{"compound": "trigonal TiTa2Ge3C6", "space_group": "#156", "method": "PBEsol+DMFT", "calculated E_g [eV]": 0.0}
{"compound": "rhombohedral Ge3Si3N8", "space_group": "#146", "system": "+1.5% uniaxial strain along [0001]", "method": "HSE06 hybrid DFT", "unit-cell parameter a [Å]": 9.316, "length of lattice vector c [Å]": 5.819, "density ρ [g/cm^3]": 4.718, "⟨d_NN⟩ [Å]": 1.761, "shortest N–neighbor distance in the first coordination shell [Å]": 1.733, "d_max from N to its first coordination shell [Å]": 1.860}
{"compound": "Rh5Cu", "space_group": "P-3m1", "method": "r2SCAN meta-GGA", "remark": "doubtful: it includes the strain energy of another functional's geometry", "formation energy [eV per atom]": 0.0}
{"compound": "tetragonal ZnHg2Pb2Se5", "space_group": "#119", "system": "on the lattice of Cd2Hg2ZnSe5", "method": "r2SCAN meta-GGA", "remark": "doubtful", "electron effective mass [m_e]": 0.42}